Simulation summary

rock salt zinc(II) oxide (space group Fm-3m, No. 225), -0.8% biaxial strain in the (001) plane | PBE+D3(BJ) | electron effective mass: 0.18 m₀ [measured: unstrained ZnO (wurtzite, P63mc): electron mass = 0.28 m_e (isotropic)]
cubic SrHF (strontium hydride fluoride) (space group F-43m, No. 216), +1.5% biaxial strain in the (001) plane | HSE06@PBE | calculated band gap: 5.81 eV
tetragonal TiSi2C3 (space group I-4m2, No. 119), +2% biaxial strain in the (001) plane, other dimensions held | r2SCAN meta-GGA | calculated band gap: 1.16 eV
MoNbSe4, ultrathin sheet, -1.6% biaxial strain in its plane | GGA-PBE | electronic DOS in a window of about ±0.2 eV centered on the Fermi energy: 0.718 states/eV per atom | elastic strain energy: 6.560 meV/atom | avg. in-plane σ_2D (tension > 0): -1.796 N/m
tetragonal Hg4STe3 (space group P-4m2, No. 115) | GGA-PBE (remark: doubtful) | C44: 16.44 GPa | ν (Hill average): 0.358 | longitudinal sound velocity v_l (polycrystalline): 2.670 km s⁻¹ | shear sound speed (polycrystalline): 1.255 km s⁻¹ | Debye temperature from elastic wave velocities: 129.6 K
orthorhombic W3MoS8 (space group Imm2, No. 44), -1% biaxial strain in the (010) plane | DFT-LDA (remark: doubtful) | electron effective mass: 0.47 m₀
PdSi2 (space group I4/mcm) | GGA-PBEsol | theoretical density: 6.134 g/cm3 | average nearest-neighbor distance: 2.449 Å | lattice parameter a: 5.750 Å | cell parameter along the c axis: 5.325 Å | average Si-site bond length (15 nearest neighbors): 2.935 Å
monoclinic Zn4S3Se (space group Pm, No. 6) | GGA-PBEsol (remark: without LO-TO splitting) | highest-frequency Γ mode without LO–TO splitting: 333 cm⁻¹